Calculated properties

[rVV10+U] CuPdSc2 [Fm-3m, cubic], O_i^{×} center, calculated in a cell of 32 atoms: density of states within about 0.4 eV of the Fermi level = 0.779 states/eV per atom